First-principles data

Crystal & Case & Functional & Remark & E$_{vert}$(-2 → -3) − E$_V$ in 4H-SiC [eV] & Energy gained by relaxing the defect in charge state -3 from the geometry of charge state -2 [eV] & E$_{vert}$(-3 → -2) − E$_V$ in 4H-SiC [eV] & Energy gained by relaxing the defect in charge state -2 from the geometry of charge state -3 [eV] & Mass-weighted structural difference between the equilibrium geometries in charge states -2 and -3 [amu^½ Å] \\
\hline
C at an interstitial site near the interface between (1-100)-oriented 4H-SiC and its SiO$_2$ overlayer & 0.9 Å into the 4H-SiC from interface 1, bonded to 3 C at charge +2, bonded to 3 C + 1 Si at charge -4 & DFT-HSE06 & one site in one model; includes a wider rearrangement of the stack; the defect moves or rebonds away from this site; not converged with the cell's size; an unsure charge correction; this method missed its lab check & 3.24 & 0.52 & 2.18 & 0.54 & 1.6 \\